Compound	Space group	Case	Method	Result
EuRuAs	P4/nmm	-	rVV10	net spin moment 2.44 μB/atom
In<sub>7</sub>P<sub>3</sub>As<sub>3</sub>Sb	Imm2	-	r2SCAN	lattice parameter a 4.306 angstrom; length of lattice vector b 4.307 angstrom; lattice parameter c 42.52 angstrom; density ρ 5.236 g/cc; average nearest-neighbor distance ⟨d<sub>NN</sub>⟩ 2.615 angstrom; smallest first-neighbour distance of arsenic 2.639 angstrom
TiZnGa	P6<sub>3</sub>/mmc	-	PBEsol	enthalpy of formation -0.38 eV per atom
HfNb<sub>3</sub>In<sub>2</sub>	P1	-1% biaxial strain in the (001) plane	r2SCAN	density of electronic states g(E) within roughly 0.4 eV on either side of the Fermi level 0.714 states/eV per atom; strain energy per atom 2.676 meV atom⁻¹; mean in-plane stress σ<sub>∥</sub> (positive = tensile) -2.234 GPa
Zr<sub>3</sub>InN<sub>2</sub>	P6<sub>3</sub>/mmc	at 12 GPa	TM	density of electronic states g(E) within roughly 0.4 eV on either side of the Fermi level 0.466 states/eV per atom
LaPdPb	P-6m2	-	AM05	mean atomic volume 24.9 Å³ per atom
AuNi<sub>2</sub>InSb	P3m1	-	PET-OMat-S (machine-learned potential)	enthalpy of formation -0.15 eV per atom
VMnCo<sub>4</sub>Ga<sub>2</sub>	R-3m	R-3m order with 50% unlike pairs	r2SCAN	net spin moment 0.82 μB/atom